According to rSCAN, RbKAl₂F₈ (rubidium potassium aluminum fluoride) in #65 (remark: doubtful: it includes the strain energy of another functional's geometry) has an energy of mixing from KAlF4 and RbAlF4 in the P4/mbm structure of 1.537 meV/atom.